Simulation summary

| compound | symmetry | functional | formation energy [eV atom⁻¹] | measured |
|---|---|---|---|---|
| LaCd2SbO6 | P21 | r2SCAN meta-GGA | -2.1 | - |
| Th2CN | R-3m | r2SCAN meta-GGA | -1.1 | - |
| BiAgS2 | Fd-3m | r²SCAN+rVV10 | -0.3 | BiAgS2 (phase not stated): formation enthalpy = -118.6 kJ/mol (298 K, EMF) |
| Mg5Ca7Te4O24 | P-4 | r2SCAN meta-GGA | -2.5 | - |
| K2CaS2O8 | R-3m | r2SCAN meta-GGA | -2.2 | - |
| Cu2Ba | P6/mmm | GGA-PBE | 0.0 | - |
| GaLiCl4 | P21/c | r²SCAN+D4 | -1.7 | - |
| Pd2MnTe | Fm-3m | r2SCAN meta-GGA | -0.3 | - |